DFT results

[r2SCAN molecular dynamics] bare (111) face of Pt, one impact of a neutral 14.3 eV Xe atom, incident at 45° from the normal, on a line that passes 0.70 Å from Pt at the top and 1.57 Å from Pt at the top, slab at 0 K, depths below the host's highest atom, negative above it (remark: one trajectory, not a mean): slab kinetic energy at 90.5 fs = 1.35 eV, slab kinetic energy at 94.6 fs = 2.58 eV, slab kinetic energy at 141.6 fs = 4.21 eV, slab kinetic energy at 187.1 fs = 3.34 eV, slab kinetic energy at 209.8 fs = 3.42 eV, slab kinetic energy at 255.5 fs = 2.35 eV
[r2SCAN molecular dynamics] bare W(110), one impact of a neutral 15 eV Ar atom, incident along the normal, on a line that passes 0.87 Å from W at the top and 0.84 Å from W 2.1 Å below the top, slab at 0 K, depths below the host's highest atom, negative above it (remark: one trajectory, not a mean): slab kinetic energy at 47.9 fs = 4.27 eV, slab kinetic energy at 59.5 fs = 3.90 eV, slab kinetic energy at 80 fs = 2.14 eV, slab kinetic energy at 89.8 fs = 2.26 eV, slab kinetic energy at 99.5 fs = 2.29 eV, slab kinetic energy at 118.8 fs = 1.65 eV
[r2SCAN molecular dynamics] Si(100)-(2×1), with one Br on each dimer atom, one impact of a neutral 25 eV Ar atom, incident along the normal, on a line that passes 0.53 Å from Si 2.5 Å below the top and 1.39 Å from Si 3.8 Å below the top, slab at 0 K, depths below the host's highest atom, negative above it (remark: one trajectory, not a mean): slab kinetic energy at 464.7 fs = 7.39 eV, slab kinetic energy at 506.7 fs = 6.37 eV